First-principles data

* SiH₄/RhSi(011) (MnP-type, b < a < c setting, Si-terminated) with 8.8 Cl/nm² preadsorbed, surface cell area 1.58 nm²: rev-vdW-DF2 r(Si–H) within the adsorbate 1.49 Å